DFT results

r2SCAN meta-GGA predicts that a Ga dangling bond (backed by three N) with added SH near the interface of Al2SiO5 on GaN(0001) (0.8 Å into the GaN from interface 1, the Ga face, (0001), of GaN against Al2SiO5) (remark: one site in one model; the site was built around H, so may be tight; a lower structure may be missing; the passivant also bonds to other atoms; includes a wider rearrangement of the stack; its depth differs with its charge; not checked against measurements) has a SH removal energy to a free SH radical with E_F at the GaN valence-band maximum of 1.24 eV and a SH-radical binding energy, positive if bound, Fermi level at the gap center of GaN of 0.05 eV.
HSE06 hybrid DFT predicts that a Ga dangling bond (backed by three N) with added SH near the interface of Si3N4 on the polar faces of GaN (0.6 Å into the GaN from interface 1, the Ga face, (0001), of GaN against Si3N4) (remark: one site in one model; the site was built around H, so may be tight; a lower structure may be missing; a nearby site is lower; a lower state of another sort isn't counted; not checked against measurements) has an E_B vs. free SH radical, positive if bound, constant charge +1 of -0.41 eV.